Calculations on a (001) superlattice of rutile TiO2 and SnO2 (3 and 3 cation planes in turn, stress-free, space group Amm2) with r²SCAN+rVV10 (remark: not checked against measurements) yield an effective coordination number of Sn of 6, a largest displacement of Sn from its ideal site of 0.07 Å and a largest displacement of O from its ideal site of 0.11 Å. Calculations on P42/nmc tetragonal HfO2 containing 6.25% tin on the metal sites (cell and ions relaxed to zero stress, single Hf30Sn2O64 SQS cell) with r²SCAN+rVV10 yield an effective coordination number of Sn of 5.6, a mean bond length of Sn of 2.054 Å, an effective coordination number of Hf of 6.4, a mean bond length of Hf of 2.129 Å, an effective coordination number of O of 3.2 and a mean bond length of O of 2.125 Å. Calculations on perovskite-phase BaSnO3 (epitaxial (001) film, +1% in-plane biaxial strain, P4/mmm symmetry) with r²SCAN+rVV10 (remark: not checked against measurements) yield an effective coordination number of Sn of 6, a largest displacement of Sn from its ideal site of 0.00 Å and a largest displacement of O from its ideal site of 0.00 Å. With r²SCAN+rVV10, we obtain for polar orthorhombic ZrO2 with both Sn substitution (6.25% of cation sites) and uncompensated O-site vacancies (1.56% of O sites) (cell and ions relaxed to zero stress, single Zr30Sn2O63 SQS cell) an effective coordination number of Sn of 5.8, a mean bond length of Sn of 2.197 Å, an effective coordination number of Zr of 6.6, a mean bond length of Zr of 2.143 Å, an effective coordination number of O of 3.4 and a mean bond length of O of 2.143 Å. With r²SCAN+rVV10, we obtain for non-polar orthorhombic (Pbcn) HfO2 with Sn on 6.25% of the cation sites and uncompensated vacancies on 1.56% of the O sites (stress-free, one quasi-random Hf30Sn2O63 cell) an effective coordination number of Sn of 5.2, a mean bond length of Sn of 2.136 Å, an effective coordination number of Hf of 5.8, a mean bond length of Hf of 2.077 Å, an effective coordination number of O of 2.9 and a mean bond length of O of 2.079 Å. Calculations on antipolar orthorhombic (Pbca) HfO2 doped with 37.5 cat.% Sn (cell and ions relaxed to zero stress, single Hf20Sn12O64 SQS cell) with r²SCAN+rVV10 yield an effective coordination number of Sn of 6.8, a mean bond length of Sn of 2.128 Å, an effective coordination number of Hf of 6.9, a mean bond length of Hf of 2.134 Å, an effective coordination number of O of 3.5 and a mean bond length of O of 2.130 Å. Calculations on antipolar orthorhombic (Pbca) ZrO2 with Sn on 6.25% of the cation sites and uncompensated vacancies on 3.12% of the O sites (stress-free, one quasi-random Zr30Sn2O62 cell) with r²SCAN+rVV10 yield an effective coordination number of Sn of 5.0, a mean bond length of Sn of 2.284 Å, an effective coordination number of Zr of 6.7, a mean bond length of Zr of 2.144 Å, an effective coordination number of O of 3.4 and a mean bond length of O of 2.146 Å. Calculations on perovskite-phase SrSnO3 ((001)-oriented film under +1% biaxial strain, Pnma phase) with r²SCAN+rVV10 (remark: not checked against measurements) yield an effective coordination number of Sn of 6, a largest displacement of Sn from its ideal site of 0.00 Å and a largest displacement of O from its ideal site of 0.42 Å. With r²SCAN+rVV10, we obtain for a (001) superlattice of rutile TiO2 and SnO2 (2 and 1 cation planes in turn, stress-free, space group P21/c) (remark: not checked against measurements; the rutile cell can't hold a distortion that may lower it) an effective coordination number of Sn of 6, a largest displacement of Sn from its ideal site of 0.00 Å and a largest displacement of O from its ideal site of 0.07 Å. With r²SCAN+rVV10, we obtain for monoclinic HfO2 (P21/c) alloyed with Sn at 6.25% of the metal sites (on a (111) polar-phase template at -2% epitaxial strain, in its own energetically favored orientation, one Hf30Sn2O64 quasirandom configuration) (remark: the monoclinic phase is strongly distorted) an effective coordination number of Sn of 5.9, a mean bond length of Sn of 2.061 Å, an effective coordination number of Hf of 6.4, a mean bond length of Hf of 2.107 Å, an effective coordination number of O of 3.3 and a mean bond length of O of 2.108 Å. With r²SCAN+rVV10, we obtain for polar orthorhombic Hf0.5Zr0.5O2 with both Sn substitution (6.25% of cation sites) and uncompensated O-site vacancies (1.56% of O sites) (cell and ions relaxed to zero stress, single Hf15Zr15Sn2O63 SQS cell) an effective coordination number of Sn of 6.0, a mean bond length of Sn of 2.202 Å, an effective coordination number of Hf of 6.7, a mean bond length of Hf of 2.128 Å, an effective coordination number of Zr of 6.7 and a mean bond length of Zr of 2.143 Å. Calculations on antipolar orthorhombic (Pbca) ZrO2 doped with 6.25 cat.% Sn (cell and ions relaxed to zero stress, single Zr30Sn2O64 SQS cell) with r²SCAN+rVV10 yield an effective coordination number of Sn of 6.9, a mean bond length of Sn of 2.131 Å, an effective coordination number of Zr of 6.8, a mean bond length of Zr of 2.150 Å, an effective coordination number of O of 3.5 and a mean bond length of O of 2.146 Å. With r²SCAN+rVV10, we obtain for non-polar orthorhombic Hf0.5Zr0.5O2 (space group Pbcn) doped with 37.5 cat.% Sn (cell and ions relaxed to zero stress, single Sn12Hf10Zr10O64 SQS cell) an effective coordination number of Sn of 5.9, a mean bond length of Sn of 2.068 Å, an effective coordination number of Hf of 5.8, a mean bond length of Hf of 2.078 Å, an effective coordination number of Zr of 5.8 and a mean bond length of Zr of 2.094 Å. Calculations on monoclinic (P21/c) HfO2 with Sn on 3.12% of the cation sites and uncompensated vacancies on 1.56% of the O sites (stress-free, one quasi-random Hf31SnO63 cell) with r²SCAN+rVV10 yield an effective coordination number of Sn of 4.9, a mean bond length of Sn of 2.246 Å, an effective coordination number of Hf of 6.7, a mean bond length of Hf of 2.124 Å, an effective coordination number of O of 3.4 and a mean bond length of O of 2.126 Å. With r²SCAN+rVV10, we obtain for antipolar orthorhombic (Pbca) Hf0.5Zr0.5O2 doped with 12.5 cat.% Sn (cell and ions relaxed to zero stress, single Hf14Zr14Sn4O64 SQS cell) an effective coordination number of Sn of 6.9, a mean bond length of Sn of 2.130 Å, an effective coordination number of Hf of 6.9, a mean bond length of Hf of 2.135 Å, an effective coordination number of Zr of 6.8 and a mean bond length of Zr of 2.148 Å. Calculations on rutile TiO2 with 1 Sn for Ti in 8 formula units ((101) film clamped to the lattice of RuO2, space group P-1) with r²SCAN+rVV10 (remark: not checked against measurements; for one orientation of the dopants) yield an effective coordination number of Sn of 6, a largest displacement of Sn from its ideal site of 0.00 Å and a largest displacement of O from its ideal site of 0.12 Å.